Simulation summary

When SnAu2GeP4 (I-42m) is calculated with HSE06 (remark: doubtful: it includes the strain energy of another functional's geometry), the heat of formation is 0.04 eV per atom.
When CsNbO₃ (P4mm, no. 99) is calculated with SCAN+rVV10, the heat of formation is -2.79 eV per atom.
We ran HSE06 on Zr2Pb (I4/mcm) (remark: doubtful: it includes the strain energy of another functional's geometry) and found that its heat of formation is -0.27 eV per atom.
We ran HSE06 on BaCaAsH (P6₃mc, no. 186) and found that its heat of formation is -1.03 eV per atom.